First-principles data

formula & system & method & remark & BE(Pd 3d5/2) relative to the Fermi edge with single-line experimental calibration [eV] & E$_B$(Pd 3d5/2) − E$_B$(substrate Pd 3d5/2) [eV] & Pd 3d5/2 BE shift from the substrate line (initial-state part only) [eV] & final-state contribution to the Pd 3d5/2 core-level shift relative to the substrate peak [eV] \\
\hline
clean (111) surface of palladium & surface Pd atom (bonded to 9 Pd, and to O of the adsorbate; level with the adsorbate-free surface's top heavy atom; one of 3 alike) beside the adsorbed product of the step H2O → OH* + H* (H2O dissociates at a bond to H), at a coverage of 0.95/nm² & r²SCAN ΔSCF on r²SCAN+rVV10 geometries & the product may have lower forms & 334.97 & -0.12 & -0.10 & -0.02 \\